Simulation summary

* TiWPt₆ (P-6m2): DFT (PBEsol) enthalpy of formation -0.57 eV per atom
* AgLiHgSiTe4 (I-4): SevenNet-l3i5 (machine-learned potential) modulus of rigidity (Hill average) 11.62 GPa, isotropic Young's modulus in the Voigt–Reuss–Hill (VRH) scheme 30.85 GPa, second-order elastic constant C11 43.35 GPa, second-order elastic constant C12 25.72 GPa, second-order elastic constant C13 24.36 GPa, second-order elastic constant C33 35.28 GPa
* Cu2SiS2Te (Imm2), at 16 GPa: HSEsol calculated Eg (direct) 1.870 eV
* AlSiP (R3m): PET-OMAD-S (machine-learned potential) mean atomic volume 20.4 Å3/atom
* ZrNiAl (P6₃/mmc): rev-vdW-DF2 enthalpy of formation -0.58 eV per atom
* HfZrZnIn (I4/mmm), P = 15 GPa: DFT (PBEsol) mean atomic volume 17.3 Å3/atom
* MgBeCu2F8 (P-1): WC magnetic moment per atom 0.17 μB per atom
* Hg₅Zn₂Se₇ (I-4m2): r2SCAN meta-GGA enthalpy of formation -0.41 eV per atom
* Mg₄Sc₄ZnCu (Cmmm): HSE06 hybrid DFT enthalpy of formation -0.15 eV per atom
* MgZn₃Se₂Te₂ (P3m1), P = 4 GPa: DFT (PBEsol) calculated band gap 0.81 eV
* In₂Al₄P₃Sb₃ (P3m1): DFT-LDA (remark: doubtful: it includes the strain energy of another functional's geometry) enthalpy of formation -0.23 eV per atom
* BaCdLa₂O₅ (Immm): vdW-DF-cx (remark: doubtful: it includes the strain energy of another functional's geometry) enthalpy of formation -2.88 eV per atom
* CuZn3Te4 (P-43m), +2% biaxial strain in the (110) plane, other dimensions held: MACE-MPA-0 (machine-learned potential) lowest optical phonon frequency at Γ (imaginary shown as negative) 55.27 1/cm
* GaAl₃N₂As₂ (P3m1), constrained to the GaAl₃N₂P₂ lattice: DFT-LDA electronic density of states near the Fermi level (within about 0.2 eV) 0.081 states/eV per atom
* YVS₄ (P-1): r2SCAN+D3(BJ)-ATM+SOC enthalpy of formation -1.53 eV per atom
* NiPd2Pt3Sb6 (R-3): r2SCAN+rVV10 mean atomic volume 20.0 Å3/atom
* BaSr₃Ni₄Si₄ (I4mm), P = 1 GPa: DFT (PBEsol) mean atomic volume 22.4 Å3/atom
* Bi3AsS2Se4 (Cm): rVV10 calculated Eg (direct) 0.267 eV
* CaPb₂SnTe₄ (P2/m), [001] axis strained uniaxially by -1.2%: optPBE-vdW E_strain 0.673 meV/atom, applied uniaxial stress (σ > 0 for tension) -0.507 GPa
* Zr₂GaS₄ (P2/m): DFT (PBEsol) (remark: without LO-TO splitting) maximum zone-center phonon frequency (no LO-TO splitting) 341 1/cm
* Cd₂Mg₂SSe₃ (P3m1): HSE06 hybrid DFT (remark: without LO-TO splitting) maximum zone-center phonon frequency (no LO-TO splitting) 355 1/cm
* Na₂HgTe₂ (P2₁/m): r2SCAN meta-GGA mean atomic volume 28.7 Å3/atom
* Pt4Ni6LiAu (I4/mmm), on the lattice of Pt4Pd6LiAu: HSE12s electronic density of states near the Fermi level (within about 0.4 eV) 0.373 states/eV per atom, spin polarisation near the Fermi level -23.83 %, largest single-site spin moment (m_max) 1.630 μB
* Mg₂ZnCd₂S₅ (Imm2): PET-OMAD-S+D3(BJ) (machine-learned potential) modulus of rigidity (Hill average) 18.20 GPa, isotropic Young's modulus in the Voigt–Reuss–Hill (VRH) scheme 49.95 GPa, largest normal-mode wavenumber at the simulation cell's Brillouin-zone center 372.5 1/cm, energy of mixing ΔE_mix (reference states: Mg₂Zn₃S₅ and Mg₂Cd₃S₅, both in space group Imm2) 1.460 meV/atom, ν (Hill average) 0.372, speed of sound (longitudinal, polycrystalline) 4.874 km/s
* CdAs₂PbO₆ (R3): DFT (PBEsol) calculated band gap 1.18 eV
* cassiterite (SnO₂), biaxial ε∥ = -2.4%, (100) plane: r2SCAN meta-GGA lowest optical phonon frequency at Γ (imaginary shown as negative) 121.1 1/cm
* Ga₃Al₂Bi₅ (C2): DFT (PBEsol) calculated band gap 0.00 eV
* SrNi₂Al₉ (P6/mmm): HSE06 hybrid DFT calculated band gap 0.00 eV
* SbNO (Cc): BEEF-vdW lowest optical phonon frequency at Γ (imaginary shown as negative) 128.2 1/cm
* MgZnSSe (P-4m2): RS-DDH+SOC calculated Eg (direct) 3.480 eV
* BaRh2Sn (R-3m), +0.75% uniaxial strain along [0001]: r2SCAN meta-GGA (remark: without LO-TO splitting) maximum zone-center phonon frequency (no LO-TO splitting) 211 1/cm
* Ta₅Cu (C2/m): r2SCAN+rVV10 electronic density of states near the Fermi level (within about 0.2 eV) 0.783 states/eV per atom